Compound; Symmetry; Case; Method; Remark; Result
Si2H7N3O2; P-1, #2; -; TASK; doubtful; harmonic average of the effective mass of holes over crystal directions 7.385 mₑ
Zn3BeTeS3; Amm2, #38; -; BEEF-vdW; -; volume per atom 21.1 Å^3/atom
Y8ON; C2, #5; +1.5% (010) biaxial strain; r²SCAN; -; "a-axis length 11.89 Å; unit-cell parameter b 5.269 Å; length of lattice vector c 10.70 Å; density 4.116 g/cm^3; nearest-neighbor distance averaged over all atoms 2.196 Å; minimum distance from N to its nearest neighbors 2.195 Å"
RbIBr2; R-3m, #166; under uniaxial strain of +2.4% in the [0001] direction, other dimensions fixed; HSE06; -; "calculated lowest direct bandgap 3.191 eV; elastic strain energy 1.453 meV atom⁻¹; uniaxial stress (tension positive) 0.354 GPa"